{"formula": "LiScS2", "sg": "R-3m", "case": "temperature: 300, grain: 20", "xc": "Boltzmann equation in PET-MAD, on a structure that the potential relaxed and DFT didn't", "mean lattice thermal conductivity in grains of 20 nm at 300 K by the Boltzmann equation in a learned potential [W/(m K)]": 3.32}